First-principles data

Cr23C6-type Co20Al3B6 | r2SCAN meta-GGA | minimum anti-site pair energy: 0.30 eV
TlCu4Se3 (space group P4/mmm) | r2SCAN+rVV10 | bulk modulus B0: 56 GPa
WB31N32 (space group C2) | r2SCAN+rVV10 (remark: the magnetic order is undecided) | magnetic moment per atom: 0.00 μB per atom
Ge2OsSi21O48 (space group C2) | r2SCAN meta-GGA | mass density: 3.04 g/cm³ | crystal binding energy relative to isolated atoms: 6.25 eV atom⁻¹
Pd3Si (space group Pnma), spin polarisation off | r2SCAN meta-GGA | average volume per atom: 14.5 A^3/atom
(101) CaPt3P surface (space group P4/nmm), sites: 1 | RPA, on RPBE's structures | S adsorption energy (RPA): -2.21 eV
Na3GdI2Br4 (space group C2) | r2SCAN meta-GGA | shear modulus μ: 7 GPa | modulus of elasticity: 17 GPa
Ca3Co2Ge3O12 (space group Ia-3d) | r2SCAN+U | ΔHf: -2.27 eV atom⁻¹